Simulation summary

Compound  Symmetry  System  Theory  Result  experiment
TiTaAl4  Amm2  (010) surface, 3.9 Å film  DFT (PBE)  average nearest-neighbour interatomic distance 2.752 Å; film thickness (nucleus to nucleus) 2.112 Å; min. internuclear distance 2.654 Å  -
alpha-tin selenide  -  two-dimensional (2D) nanosheet, 2-layer stack  HSE06@PBE  computed Eg (direct) 1.461 eV  bulk SnSe (Pnma): smallest direct gap = 1.3 eV (bulk)
3C-gallium phosphide  -  neutral P vacancy, calculated in a cell of 32 atoms  revPBE  computed largest gap near EF 1.040 eV; computed HOMO-LUMO gap 0.000 eV  undoped GaP (F-43m): band gap = 2.2 eV
CuO₄V  Imma  Cr substitutional on vanadium, 16.7% Cr-doped  rev-vdW-DF2  unit-cell parameter a 5.676 Å; b-axis length 6.139 Å; c lattice constant 7.532 Å; mean dopant–neighbour distance over the 2 closest atoms 1.641 Å; volume change per atom -0.215 %  -
Al₂IrRh  P4/mmm  (110) surface, 8.4 Å thick film  optB88-vdW  electronic density of states near the Fermi level (within about 0.2 eV) 0.432 states/eV per atom  -
calcium hydride chloride  P6₃/mmc  (11-20) surface, 7.7 Å thick film  HSE06@PBE  computed Eg (direct) 4.696 eV  -
B₄CdH₁₆Mg  Cmm2  -  PBE0  computed bandgap energy 6.55 eV  -
cotunnite (lead chloride)  Pnma  Sb substitutional on Pb, 25% Sb-doped  DFT (PBEsol)  computed largest gap near EF 1.939 eV; computed HOMO-LUMO gap 0.000 eV  undoped PbCl2 (orthorhombic, Pnma): band gap = 4.86 eV (5 K, from n=1 and n=2 excitons, assumed hydrogenic, exciton series)